Within r2SCAN+rVV10, ThPo2 [No. 164] is found to have an effective mass of electrons in the (001) plane of 0.68 mₑ and a c-axis electron effective mass of 15 mₑ. Within r2SCAN, Li3Ho3ZrS8 [No. 166] is found to have an effective mass of electrons in the (001) plane of 0.56 mₑ and a c-axis electron effective mass of 1.1 mₑ. Tl3Pm2YSe6 [No. 12] was studied in r2SCAN+rVV10, where its electron mass parallel to the a-axis equals 0.51 mₑ, its effective electron mass in the b direction equals 0.56 mₑ and its out-of-plane (⊥ ab) electron effective mass m* equals 5.8 mₑ. As2O3 [No. 5] was studied in r2SCAN+rVV10, where its effective electron mass in the b direction equals 0.68 mₑ, its me* (9° from [001]) equals 1.4 mₑ and its CB effective mass me* at 9° from the a* direction equals 3.4 mₑ. Within r2SCAN+rVV10, Fr2YbCl4 [I4/mmm] is found to have an effective mass of electrons in the (001) plane of 0.37 mₑ and a c-axis electron effective mass of 0.40 mₑ. MnAl2I8 [No. 12] was studied in r2SCAN+U+rVV10, where its CB effective mass me* at 6° from the a* direction equals 0.59 mₑ, its effective electron mass in the b direction equals 0.91 mₑ and its me* (6° from [001]) equals 2.0 mₑ. C13H9CdN5S5 [No. 2] was studied in r2SCAN+rVV10, where its effective electron mass at 5° to the [10−1] direction equals 23 mₑ. RbCaInCl6 [P-31c] was studied in r2SCAN+rVV10, where its effective mass of electrons in the (001) plane equals 0.96 mₑ and its c-axis electron effective mass equals 1.5 mₑ. C2H2F3KO4S [No. 14] was studied in r2SCAN+rVV10, where its effective electron mass at 22° to the [101] direction equals 0.72 mₑ, its effective electron mass in the b direction equals 0.84 mₑ and its effective electron mass at 7° to the [10−1] direction equals 0.99 mₑ. CoO2 [No. 12] was studied in r2SCAN+U+rVV10, where its effective electron mass in the b direction equals 2.2 mₑ, its effective mass of electrons at an angle of 4° to the crystallographic a axis equals 3.7 mₑ and its electron effective mass in a direction tilted 4 degrees from the perpendicular to the ab plane equals 24 mₑ. (H3O)PF6 [No. 2] was studied in r2SCAN+rVV10, where its effective electron mass at 18° to the [11−1] direction equals 0.56 mₑ, its effective electron mass at 13° to the [011] direction equals 0.59 mₑ and its effective electron mass at 32° to the [1−10] direction equals 0.64 mₑ. Within r2SCAN+rVV10, TlCeTeS [No. 160] is found to have an effective mass of electrons in the (001) plane of 12 mₑ. Within r2SCAN+U, Na2FeAtO6 [P21/c] is found to have an effective electron mass in the b direction of 0.59 mₑ, an effective mass of electrons at an angle of 2° to the crystallographic a axis of 0.65 mₑ and an electron effective mass in a direction tilted 2 degrees from the perpendicular to the ab plane of 0.89 mₑ. Within r2SCAN, LaTiSe3 [Pnma] is found to have an effective electron mass in the b direction of 1.7 mₑ, an electron mass parallel to the a-axis of 3.2 mₑ and a c-axis electron effective mass of 5.4 mₑ. Within r2SCAN, La2ZnPtO6 [C2/m] is found to have an effective electron mass in the b direction of 0.93 mₑ, an effective electron mass at 13° to the [10−1] direction of 1.3 mₑ and an effective electron mass at 22° to the [101] direction of 1.7 mₑ. Within r2SCAN+rVV10, RbKAgAs [P21/m] is found to have an effective electron mass in the b direction of 0.21 mₑ, an effective electron mass at 16° to the [10−1] direction of 0.65 mₑ and an effective electron mass at 12° to the [101] direction of 1.1 mₑ. C18H12N2O6 [No. 2] was studied in r2SCAN+rVV10, where its effective mass of electrons at an angle of 20° to the crystallographic a axis equals 5.6 mₑ and its me* (7° from [001]) equals 20 mₑ. Within r2SCAN+rVV10, K3CeBi2Se6 [No. 12] is found to have an electron mass parallel to the a-axis of 0.79 mₑ, an effective electron mass in the b direction of 0.79 mₑ and an out-of-plane (⊥ ab) electron effective mass m* of 41 mₑ. Within r2SCAN+rVV10, C16H14Cu2I2N4S2 [P21/c] is found to have an electron mass parallel to the a-axis of 1.6 mₑ, an effective electron mass in the b direction of 11 mₑ and an out-of-plane (⊥ ab) electron effective mass m* of 13 mₑ. CuScSe2 [No. 156] was studied in r2SCAN, where its effective mass of electrons in the (001) plane equals 0.77 mₑ and its c-axis electron effective mass equals 1.1 mₑ. Within r2SCAN, YScN2 [R-3m] is found to have an effective mass of electrons in the (001) plane of 0.24 mₑ and a c-axis electron effective mass of 0.23 mₑ. FrTlS4 [No. 1] was studied in r2SCAN+rVV10, where its effective electron mass at 19° to the [101] direction equals 0.63 mₑ, its electron effective mass m* along a direction tilted 10° from the reciprocal axis b* equals 0.79 mₑ and its effective electron mass at 6° to the [10−1] direction equals 1.5 mₑ. Rb2Ba6Sb5HO [No. 140] was studied in r2SCAN+rVV10, where its effective mass of electrons in the (001) plane equals 1.2 mₑ and its c-axis electron effective mass equals 7.0 mₑ. Within r2SCAN, alpha-SnF2 is found to have a me* (5° from [001]) of 0.66 mₑ, a CB effective mass me* at 5° from the a* direction of 0.91 mₑ and an effective electron mass in the b direction of 1.7 mₑ. Sr2ZnO2Cl2 [I4/mmm] was studied in r2SCAN, where its effective mass of electrons in the (001) plane equals 0.34 mₑ and its c-axis electron effective mass equals 0.89 mₑ. Within r2SCAN, InMoO4F [C2/m] is found to have an effective electron mass in the b direction of 1.7 mₑ, an effective electron mass at 6° to the [101] direction of 5.5 mₑ and an effective electron mass at 11° to the [10−1] direction of 7.0 mₑ. Within r2SCAN+U, SrGdCrO4 [No. 107] is found to have an effective mass of electrons in the (001) plane of 1.6 mₑ and a c-axis electron effective mass of 2.3 mₑ. Within r2SCAN+rVV10, K2AtCl [R-3m] is found to have an effective mass of electrons in the (001) plane of 0.36 mₑ and a c-axis electron effective mass of 0.33 mₑ. C12H12BrPS [No. 2] was studied in r2SCAN+rVV10, where its CB effective mass me* at 11° from the a* direction equals 3.2 mₑ and its electron effective mass me* (2° off the b-axis) equals 9.6 mₑ. C6H6B2O4F2 [No. 2] was studied in r2SCAN+rVV10, where its electron effective mass me* (18° off the b-axis) equals 0.81 mₑ, its electron effective mass in a direction tilted 16 degrees from the perpendicular to the ab plane equals 1.3 mₑ and its CB effective mass me* at 9° from the a* direction equals 1.8 mₑ. Within r2SCAN, AgHg2PdF8 [No. 10] is found to have an effective electron mass in the b direction of 1.7 mₑ, a c-axis electron effective mass of 9.8 mₑ and an electron mass parallel to the a-axis of 45 mₑ. CaCu2(P2O7)2 [No. 2] was studied in r2SCAN, where its electron effective mass me* (2° off the b-axis) equals 4.1 mₑ and its effective electron mass at 4° to the [101] direction equals 21 mₑ.